DFT results

We ran ωB97M-V//r²SCAN+rVV10 on N$_{2}$O adsorbed on a bare InP(110) slab (coverage 0.68 per nm², reacted: split into N2 (unbound) and O (on P), 1 N-O bond opened) (remark: the same calculation in r2SCAN+rVV10 missed its lab check; other products may be lower) and found that its reactive adsorption energy relative to the gas-phase molecule (negative = exothermic) is -2.68 eV.
When N adsorbed on Si(110):H, one H per top Si atom (coverage 0.80 per nm², reacted: NH (with H from the surface, on Si)) is calculated with ωB97M-V//r²SCAN+rVV10 (remark: not checked against measurements; other products may be lower), the reactive adsorption energy relative to the gas-phase molecule (negative = exothermic) is -4.41 eV.
When ZnEt2 adsorbed on bare Co(0001) (coverage 0.68 per nm², reacted: split into ZnC2H5 (on Co) and C2H5 (on Co), 1 Zn-C bond opened) is calculated with vdW-DF2 (remark: the same calculation in r2SCAN+rVV10 missed its lab check; other products may be lower), the reactive adsorption energy relative to the gas-phase molecule (negative = exothermic) is -0.99 eV.
We ran RPBE-D3//r²SCAN+rVV10 on EtOH adsorbed on bare bixbyite Y2O3(111) (coverage 0.52 per nm², reacted: split into C2H5O (on Y) and H (on O), 1 O-H bond opened) (remark: other products may be lower) and found that its reactive adsorption energy relative to the gas-phase molecule (negative = exothermic) is -2.19 eV.
When adsorbed NO on bare Ti(0001) (coverage 0.84 per nm², reacted: split into N (on Ti) and O (on Ti), 1 N-O bond opened) is calculated with vdW-DF2 (remark: the same calculation in r2SCAN+rVV10 missed its lab check; other products may be lower), the reactive adsorption energy relative to the gas-phase molecule (negative = exothermic) is -9.80 eV.
When AlMe2(OiPr) adsorbed on bare rutile SnO2(110) (coverage 0.78 per nm², reacted: split into AlC4H10O (on O and Sn) and CH3 (on O), 1 Al-C bond opened) is calculated with RPBE-D3//r²SCAN+rVV10 (remark: not checked against measurements; electrons probably enter the slab's conduction band, so it's sensitive to the cell and method; depends on the slab's thickness; counts from the monomer, though the vapour can be largely dimers; other products may be lower), the reactive adsorption energy relative to the gas-phase molecule (negative = exothermic) is -3.97 eV.
We ran HSE06-D3//r²SCAN+rVV10 on CF2 adsorbed on GaN(0001), with OH on three in four of the top Ga atoms and H2O on the rest (coverage 0.95 per nm², reacted: CHF2 (with H from the surface, on O)) (remark: not checked against measurements; the slab has an unscreened polarization field; the surface is metastable, as it has a lower form; other products may be lower) and found that its reactive adsorption energy relative to the gas-phase molecule (negative = exothermic) is -3.00 eV.
We ran rev-vdW-DF2 on GaMe3 adsorbed on Mo(110), with half a layer of O in threefold hollows (2×1) (coverage 0.89 per nm², reacted: split into GaC2H6 (on O) and CH3 (on Mo), 1 Ga-C bond opened) (remark: not checked against measurements; other products may be lower) and found that its reactive adsorption energy relative to the gas-phase molecule (negative = exothermic) is -1.61 eV.
We ran RPBE-D3//r²SCAN+rVV10 on TMCS adsorbed on a bare Cu$_{2}$O(111) surface (coverage 0.81 per nm², reacted: split into SiC3H9 (on Cu and O) and Cl (on Cu), 1 Si-Cl bond opened) (remark: not checked against measurements; other products may be lower) and found that its reactive adsorption energy relative to the gas-phase molecule (negative = exothermic) is -1.84 eV.
We ran RPBE on HCl adsorbed on a bare TiN(100) slab (coverage 0.86 per nm², reacted: split into Cl (on Ti) and H (on Ti), 1 Cl-H bond opened) (remark: the same calculation in r2SCAN+rVV10 missed its lab check) and found that its reactive adsorption energy relative to the gas-phase molecule (negative = exothermic) is -0.95 eV.
When bare Ge(111)-(2×2) with adatoms and rest atoms, with adsorbed TiCl$_{4}$ (coverage 0.60 per nm², reacted: split into TiCl3 (on Ge) and Cl (on Ge), 1 Ti-Cl bond opened) is calculated with rev-vdW-DF2//r²SCAN+rVV10 (remark: the same calculation in r2SCAN+rVV10 missed its lab check; other products may be lower), the reactive adsorption energy relative to the gas-phase molecule (negative = exothermic) is -0.70 eV.
When HCl on monoclinic ZrO$_{2}$(001) after fluorination to 7.5 bridging F per square nanometre (coverage 0.93 per nm², reacted: split into Cl (on Zr) and H (on O), 1 Cl-H bond opened) is calculated with rev-vdW-DF2//r²SCAN+rVV10 (remark: not checked against measurements), the reactive adsorption energy relative to the gas-phase molecule (negative = exothermic) is -1.08 eV.